Computed values

r²SCAN run on Sc3RhIn3Sn2 [P31m], neutral Sn vacancy, 27-atom cell finished: DOS near EF (about ±0.4 eV) = 0.458 states/eV per atom
BEEF-vdW run on tetragonal Ta4CoP [#124], arsenic incorporated on the phosphorus sublattice (AsP), 1 in 4 finished: substitution energy = 1.16 eV